Computed values

Q: What does WC give for the (110) surface of stishovite (SiO2) (P42/mnm) (11.8 Å film) (remark: doubtful: it includes the strain energy of another functional's geometry)?
A: The surface energy is 1.27 J/m2.
When SiO2 (amorphous) is measured, the mean surface energy is 0.26 J/m² (296 K, total surface energy, anhydrous, heat of solution).

Task: estimate the GGA-PBE result for B1 lanthanum monotelluride.
Answer: density of states within about 0.2 eV of the Fermi level 0.726 states/eV per atom and mean Fermi velocity 6.164 10⁵ m/s

Task: estimate the revPBE result for the (0001) surface of corundum-type In2O3 (R-3c) (7.4 Å film).
Answer: calculated band gap 1.61 eV
Measurements on bulk In2O3 (corundum (α), R-3c) find an optical gap of 3.7 eV.

Q: What does r²SCAN give for the Sc2Co(101) surface (I4/mcm, no. 140) (4.2 Å thick film)?
A: The work function is 3.23 eV.